Simulation summary

When TiTaWMo [Cmm2] (-1.6% biaxial strain in the (010) plane) is calculated with PBE, the electronic DOS in a window of about ±0.2 eV centered on the Fermi energy is 1.080 states/eV per atom, the energy difference ΔE with respect to the unstrained lattice is 6.880 meV atom⁻¹ and the average of the two in-plane principal stresses (tension taken as positive) is -4.649 GPa.
When Ru$_{5}$CoSi$_{2}$Ge [Amm2] is calculated with revPBE, the electronic DOS in a window of about ±0.2 eV centered on the Fermi energy is 0.815 states/eV per atom, the spin polarization around the Fermi energy is 16.05 % and the maximum spin magnetic moment on a single atom is 0.868 Bohr magnetons.
We ran r2SCAN+rVV10 on a freestanding sheet of TaMo$_{3}$S$_{8}$ (fixed TaMo$_{3}$Se$_{8}$ cell) and found that its electronic DOS in a window of about ±0.2 eV centered on the Fermi energy is 0.206 states/eV per atom.
When RhCo$_{3}$ [Cmmm] is calculated with PBE, the electronic DOS in a window of about ±0.2 eV centered on the Fermi energy is 1.315 states/eV per atom, the average Fermi velocity is 2.834 10⁵ m/s, the spin polarization around the Fermi energy is -57.63 % and the maximum spin magnetic moment on a single atom is 1.901 Bohr magnetons.
We ran PBEsol on TiNiSi$_{2}$ [P4/mmm] ([001] axis strained uniaxially by +2.4%) and found that its electronic DOS in a window of about ±0.2 eV centered on the Fermi energy is 0.504 states/eV per atom, its average Fermi velocity is 4.129 10⁵ m/s, its energy difference ΔE with respect to the unstrained lattice is 4.458 meV atom⁻¹ and its uniaxial tensile stress (negative in compression) is 4.995 GPa.
When PdIr [R$\bar{3}$m] (under biaxial strain of +1.2% in the (0001) plane) is calculated with PBEsol (remark: doubtful: the average over energy may be far from the value at the Fermi level itself, and can even change the other way), the electronic DOS in a window of about ±0.2 eV centered on the Fermi energy is 1.221 states/eV per atom.
When TaWS$_{4}$ [P$\bar{6}$m2] is calculated with LDA, the electronic DOS in a window of about ±0.2 eV centered on the Fermi energy is 0.406 states/eV per atom.
We ran PBEsol on Pt2GeSi [Pmm2] (on the lattice of Ni2GeSi) and found that its electronic DOS in a window of about ±0.2 eV centered on the Fermi energy is 0.104 states/eV per atom.